Simulation summary

Formula; Space group; System; Theory; Result
PtNi₆; R-3m; no spin; PBE; volume per atom 11.8 A^3/atom
Li₂MgNi; P-43m; -; PBE; maximum spin magnetic moment on a single atom 0.000 μ_B
Ni₄SiGe₃; Pmn2₁; -; PET-OMat-S (machine-learned potential); enthalpy of formation -0.33 eV/atom
Zr₂Ta₃; R-3m; -; EAM (force field); "isotropic shear modulus μ (Hill approximation) 53.68 GPa; Hill Young's modulus EH 144.4 GPa; elastic constant C11 240.2 GPa; elastic constant C12 125.2 GPa; elastic constant C13 108.8 GPa; elastic constant C33 236.1 GPa"